Simulation summary

According to DFT-HSE06, VSBr (P21/m) has a calculated band gap of 1.31 eV.
At the DFT-HSE06 level, AlPO4 (I4/m) shows a calculated band gap of 7.24 eV. Measurements on AlPO4 (phase not stated) find an optical gap of 8.1 eV.
According to DFT-r2SCAN, SrScO2 (Fd-3m) has a calculated band gap of 0.00 eV.
At the r2SCAN+U level, TiW2O6 (Cmmm) shows a calculated band gap of 0.10 eV.